Formula  Space group  Case  Theory  Remark  Result
MnAu4Ag(101)  No. 123  6.3 Å film  HSE06  not the ground state; doubtful: it includes the strain energy of another functional's geometry  surface energy 1.14 J/m2
yttrium oxybromide  No. 129  -  r2SCAN  -  calculated band gap 5.07 eV
double perovskite Ba2MgTeO6  -  rubidium dopant on a barium site (RbBa), 1 in 8  r2SCAN  -  substitution energy 5.15 eV
DyFe4Cu3O12  Im-3  Re substituting for Fe, 1 in 8  PBEsol  -  density of states within about 0.4 eV of the Fermi energy 0.821 states/eV per atom; spin polarization near the Fermi level -45.34 %; max. atomic spin moment ms 4.836 μB
Mg4BiSbP2O12  No. 38  -  MACE-MPA-0 (machine-learned potential)  -  B0 82 GPa
RuRhAl2(110)  No. 225  4.2 Å film  r2SCAN  -  work function φ 4.76 eV
NbPd14Zn  No. 123  indium dopant on a palladium site (InPd) (site 1 of 5), 1 in 28  r2SCAN  doubtful: the average over energy may be far from the value at the Fermi level itself, and can even change the other way  density of states within about 0.4 eV of the Fermi energy 0.876 states/eV per atom
Tl2ReCl2Br4(110)  No. 12  11.5 Å film  HSE06  not the ground state  avg. NN distance rNN 2.634 Å; film thickness (nucleus to nucleus) 9.108 Å; closest atom–atom distance 2.345 Å